Computed values

Formula & Space group & Functional & Result \\
\hline
Cu2CaGeS4 & I-42m, no. 121 & r²SCAN shifted to the HSE06 gap & calculated energy difference ΔE (absorption onset minus band gap) 0.14 eV; energy at which direct absorption first reaches 10 per micrometre 3.11 eV; direct-transition absorption coefficient α(589 nm) 0.00 per μm; limiting efficiency of a 0.5-micrometre-thick solar cell based on the direct absorption spectrum 8.9 % \\
EuGa2Br8 & C2/m & r²SCAN+rVV10 shifted to the HSE06 gap & calculated energy difference ΔE (absorption onset minus band gap) 0.14 eV; energy at which direct absorption first reaches 10 per micrometre 5.98 eV; direct-transition absorption coefficient α(589 nm) 0.00 per μm; limiting efficiency of a 0.5-micrometre-thick solar cell based on the direct absorption spectrum 8.1 % \\
Ca2OsN4 & P21 & r²SCAN shifted to the HSE06 gap & calculated energy difference ΔE (absorption onset minus band gap) 0.13 eV; energy at which direct absorption first reaches 10 per micrometre 3.33 eV; direct-transition absorption coefficient α(589 nm) 0.00 per μm; limiting efficiency of a 0.5-micrometre-thick solar cell based on the direct absorption spectrum 7.9 % \\
BiMg2Na2P & P4mm, no. 99 & r²SCAN shifted to the HSE06 gap+SOC & calculated energy difference ΔE (absorption onset minus band gap) 0.60 eV; energy at which direct absorption first reaches 10 per micrometre 2.25 eV; direct-transition absorption coefficient α(589 nm) 7.5 per μm; limiting efficiency of a 0.5-micrometre-thick solar cell based on the direct absorption spectrum 12.6 % \\
SnCa3Se4 & Cmmm, no. 65 & r²SCAN+rVV10 shifted to the HSE06 gap & calculated energy difference ΔE (absorption onset minus band gap) 0.13 eV; energy at which direct absorption first reaches 10 per micrometre 3.13 eV; direct-transition absorption coefficient α(589 nm) 0.00 per μm; limiting efficiency of a 0.5-micrometre-thick solar cell based on the direct absorption spectrum 11.6 % \\
Ti2AlAg2S6 & C2/m, no. 12 & r²SCAN shifted to the HSE06 gap & calculated energy difference ΔE (absorption onset minus band gap) 0.13 eV; energy at which direct absorption first reaches 10 per micrometre 2.05 eV; limiting efficiency of a 0.5-micrometre-thick solar cell based on the direct absorption spectrum 28.8 % \\
AgRhF7 & Pnma & r²SCAN shifted to the HSE06 gap & calculated energy difference ΔE (absorption onset minus band gap) 0.01 eV; energy at which direct absorption first reaches 10 per micrometre 2.07 eV; direct-transition absorption coefficient α(589 nm) 16 per μm; limiting efficiency of a 0.5-micrometre-thick solar cell based on the direct absorption spectrum 23.5 % \\
NpBa2Cs3Se6 & C2/m, no. 12 & r²SCAN+rVV10 shifted to the HSE06 gap & calculated energy difference ΔE (absorption onset minus band gap) 0.29 eV; energy at which direct absorption first reaches 10 per micrometre 2.10 eV; direct-transition absorption coefficient α(589 nm) 10 per μm; limiting efficiency of a 0.5-micrometre-thick solar cell based on the direct absorption spectrum 25.9 % \\